Calculated properties

When gaseous BMe2(NHtBu) (name: (tert-butylamino)dimethylborane) is calculated with ωB97X-D3(BJ), the Hirshfeld atomic charge of B is 0.17 e, the stockholder (Hirshfeld) charge on each methyl ligand is -0.08 e and the Hirshfeld charge on the tert-butylamido ligand is 0.01 e. When gaseous BCl2(SMe) (name: dichloro(methanethiolato)borane) is calculated with ωB97X-D3(BJ), the Hirshfeld atomic charge of B is 0.11 e, the Hirshfeld charge per Cl atom is -0.07 e and the Hirshfeld charge on the methanethiolato ligand is 0.02 e.